| crystal | case | functional | remark | result |
|---|---|---|---|---|
| one oxygen atom introduced into the amorphous W39Si23N38 structure | in one cell, at the highest saddle of the easiest endless path, with nearby atoms Si 1.70, Si 1.76, Si 1.83, W 2.42 Å away, without zero-point energy | PBEsol on rescaled r2SCAN geometries | not checked against measurements; a cell of the glass isn't fully settled; the settled glass's own saddles weren't calculated, which makes the barrier unsure; a lower path may have been missed; for H in metallic glasses such barriers are mostly above the measured ones; a learned potential made the glass | E_a per atom for permeation from triplet O2(g) -0.19 eV |
| an extra Ar atom in amorphous Ti35Si22N43 | in one cell, at the highest saddle of the easiest endless path, with nearby atoms Ti 2.49, N 2.51, Ti 2.52, N 2.56, Si 2.56, Si 2.63, N 2.68, N 2.68, N 2.78, Ti 3.00 Å away, without zero-point energy | RPBE on rescaled r2SCAN geometries | not checked against measurements; for H in metallic glasses such barriers are mostly above the measured ones; a learned potential made the glass | activation energy of permeation per atom, from Ar gas 7.47 eV |
| one argon atom introduced into the amorphous TiSi structure | in one cell, at the highest saddle of the easiest endless path, with nearby atoms Ti 2.31, Ti 2.33, Ti 2.38, Ti 2.52, Ti 2.92 Å away, without zero-point energy | r2SCAN | not checked against measurements; for H in metallic glasses such barriers are mostly above the measured ones; a learned potential made the glass | activation energy of permeation per atom, from Ar gas 7.79 eV |
| one hydrogen atom introduced into the amorphous Ta75Si25 structure | single-cell value without ZPE, topmost saddle of the optimal percolation path, neighbors Ta (1.85 Å), Ta (1.89 Å), Ta (1.91 Å) | RPBE on rescaled r2SCAN geometries | the same calculation in r2SCAN missed its lab check on diffusion barriers; for H in metallic glasses such barriers are mostly above the measured ones; a learned potential made the glass | per-atom activation energy of the permeation coefficient with H2 gas as the reference state 0.24 eV; diffusion barrier 0.51 eV |
| one oxygen atom introduced into the amorphous WSi2 structure | one amorphous cell, bottleneck saddle of the minimum-barrier percolation path, Si 1.71 Å, Si 1.97 Å, W 2.24 Å nearby, zero-point energy excluded | r2SCAN | not checked against measurements; the glass itself settled at a saddle, which makes this unsure; for H in metallic glasses such barriers are mostly above the measured ones; a learned potential made the glass | E_a per atom for permeation from triplet O2(g) -0.31 eV |
| one helium atom introduced into the amorphous MoN structure | in one cell, at the highest saddle of the easiest endless path, with nearby atoms Mo 1.89, N 1.92, N 2.14, N 2.16, Mo 2.19, Mo 2.30, Mo 2.32 Å away, without zero-point energy | RPBE on rescaled r2SCAN geometries | not checked against measurements; an unconverged hop may be higher; the chain of hops may not join up in DFT; for H in metallic glasses such barriers are mostly above the measured ones; a learned potential made the glass | activation energy of permeation per atom, from He gas 3.98 eV; diffusion barrier 3.10 eV |
| one fluorine atom introduced into the amorphous Cu50Ta50 structure | in one cell, at the highest saddle of the easiest endless path, with nearby atoms Cu 2.05, Ta 2.06, Cu 2.38 Å away, without zero-point energy | RPBE on rescaled r2SCAN geometries | not checked against measurements; for H in metallic glasses such barriers are mostly above the measured ones; a learned potential made the glass | per-atom activation energy of the permeation coefficient with F2 gas as the reference state -0.77 eV; diffusion barrier 0.93 eV |
| one nitrogen atom introduced into the amorphous TaC structure | single configuration, highest saddle point along the easiest infinite (percolating) pathway, C/Ta/Ta neighbours at 1.35/2.01/2.06 Å, no zero-point correction | RPBE on rescaled r2SCAN geometries | not checked against measurements; a cell of the glass isn't fully settled; the settled glass's own saddles weren't calculated, which makes the barrier unsure; an unconverged hop may be higher; for H in metallic glasses such barriers are mostly above the measured ones; a learned potential made the glass | per-atom activation energy of the permeation coefficient with N2 gas as the reference state 2.05 eV; diffusion barrier 2.92 eV |